Computed values

## 4H-SiC (space group P63mc), Al on Si's site next to Be on Si's site
DFT-HSE06 results
remark: another spin is within 0.1 eV
net spin moment (charge 0): 1 μB
net spin moment (charge -1): 2 μB

## zinc blende CdTe (space group F-43m), gallium dopant on a cadmium site adjacent to an indium dopant on a cadmium site
DFT-r2SCAN results
metastable transition level above valence band (+2/+1): 1.08 eV
metastable transition level above valence band (+1/0): 1.07 eV

## VMgY2O6(001) surface (space group P2_1/c), Y2O2 termination above 2 O, from the bulk band edges
DFT-HSE06 results
electron affinity: 1.44 eV

## Ga2Cu2SeS3(11-1) surface (space group C2), GaS2 termination above Cu, from the bulk band edges
DFT-r2SCAN results
electron affinity: 4.21 eV

## alpha-quartz SiO2 (space group P3221), P on Si's site next to Zr on Si's site
DFT-HSE06 results
binding energy (positive if they attract) (P_Si(+1) + Zr_Si(0) → P_Si–Zr_Si(+1)): 0.41 eV

## Pd3Y4Si(011) surface (space group Pmm2), Y termination above Y, Pd and Si
DFT-r2SCAN results
work function: 3.04 eV

## H-LaBO3 (space group P21/m), Tm on La's site
r²SCAN with HSE06 band edges results
remark: further charges may be stable
zero phonon line (electron capture at charge +1): 5.40 eV
relaxation energy (electron capture at charge +1): 1.31 eV
mean phonon energy (electron capture at charge +1): 67 meV
classical barrier to nonradiative capture (electron capture at charge +1): 3.19 eV
emission peak if radiative (electron capture at charge +1): 4.09 eV
emission width at 300 K (electron capture at charge +1): 0.75 eV

## C17H17ClN2O3 (space group P-1), nitrogen vacancy, 2i site at (0.46, 0.76, 0.42), in equilibrium with the host's decomposition products
r²SCAN+rVV10 with HSE06 band edges results
formation energy with Fermi level in mid gap: 1.90 eV

## Ca5Si2N6 (space group C2/m), phosphorus dopant on a silicon site, Wyckoff 4i, x = 0.35, y = 0, z = 0.93, growth conditions giving the defect its lowest formation energy
r²SCAN with HSE06 band edges results
remark: further charges may be stable
formation energy with Fermi level in mid gap: 0.30 eV

## Ag7PS6 (space group P2_13), interstitial hydrogen
DFT-HSE06 results
transition level above valence band (+1/-1): 1.55 eV
transition level below conduction band (+1/-1): 0.42 eV

## Mg3HgO4 (space group Cmmm), interstitial H
DFT-HSE06 results
remark: further charges may be stable
transition level above valence band (+1/0): 2.15 eV
transition level below conduction band (+1/0): 0.00 eV

## Si, Ag_i diffusion, diamond-cubic, singly positive
CCSD(T) embedded in RPA+ results
migration barrier (in all three dimensions): 0.43 eV

## AlTbSr2Se5 (space group Cmc2_1), magnesium dopant on a terbium site
r²SCAN+rVV10 with HSE06 band edges results
emission width at 300 K (electron capture at charge 0): 0.41 eV

## Pd3LaS4(100) surface (space group Pm-3n), a half-occupied layer of LaPd2 termination above PdS4
DFT-r2SCAN results
surface energy: 0.96 J/m²

## Al2SrS4 (space group Fddd), strontium vacancy, 8b (0.12, 0.12, 0.62)
r²SCAN with HSE06 band edges results
remark: further charges may be stable
zero phonon line (electron capture at charge -1): 3.43 eV
relaxation energy (electron capture at charge -1): 0.60 eV
mean phonon energy (electron capture at charge -1): 40 meV
lower bound on the Huang Rhys factor (electron capture at charge -1): 15.0
classical barrier to nonradiative capture (electron capture at charge -1): 3.34 eV
emission peak if radiative (electron capture at charge -1): 2.83 eV

## Co2EuAs2(103) surface (space group I4/mmm), Co termination above As
DFT-r2SCAN results
surface energy: 0.83 J/m²

## CdAg2SiTe4 (space group I-42m), tellurium-on-cadmium antisite defect, Δμ at the growth limit of lowest defect ΔH_f
r²SCAN+rVV10 with HSE06 band edges results
formation energy with Fermi level at valence band top (charge +1): 0.84 eV
formation energy with Fermi level at valence band top (charge 0): 0.93 eV
formation energy with Fermi level at valence band top (charge -1): 1.72 eV
formation energy with Fermi level at valence band top (charge -2): 2.73 eV

## ZnAl2Se4 (space group I-4), Se on Zn's site
DFT-HSE06 results
remark: further charges may be stable
transition level above valence band (+2/+1): 0.26 eV
transition level below conduction band (+2/+1): 3.04 eV
transition level above valence band (+1/0): 0.73 eV
transition level below conduction band (+1/0): 2.56 eV
transition level above valence band (0/-2): 2.06 eV
transition level below conduction band (0/-2): 1.24 eV

## ScBi2YO6(11-20) surface (space group R3), O termination above O and O, from the bulk band edges
DFT-r2SCAN results
ionization energy: 6.45 eV

## B19 AuTi martensite, neutral gold vacancy, in the gold-rich limit
DFT-r2SCAN results
formation energy: 2.40 eV

## Ti7LiCs3O16 (space group P1), niobium dopant on a titanium site, Wyckoff position 1a (0.28, 0.4, 0.37)
DFT-HSE06 results
transition level above valence band (+1/0): 3.83 eV
transition level below conduction band (+1/0): 0.73 eV
transition level above valence band (0/-1): 4.31 eV
transition level below conduction band (0/-1): 0.25 eV

## 4H-ZnS (space group P63mc), F on S's site, site 2b at 1/3 2/3 0.44
r²SCAN with HSE06 band edges results
transition level above valence band (+1/-1): 2.56 eV
transition level below conduction band (+1/-1): 0.84 eV

## SrLi2GeS4 (space group I-42m), antimony dopant on a germanium site
r²SCAN with HSE06 band edges results
unpaired electrons (charge +1): 0.00
unpaired electrons (charge 0): 1
unpaired electrons (charge -1): 0.00

## WMg3N4 (space group Pmn2_1), carbon dopant on a nitrogen site, 4b (0.23, 0.68, 0.6)
r²SCAN with HSE06 band edges results
unpaired electrons (charge +1): 2
unpaired electrons (charge 0): 1
unpaired electrons (charge -1): 0.00